{"compound": "alpha-Al2O3", "space_group": "R-3c", "system": "C on Al's site next to Ge on Al's site, charge +2, C3 symmetry", "method": "PBEsol at r²SCAN's lattice", "mean C–O distance (defect C to 3 O neighbours) [angstrom]": 1.303}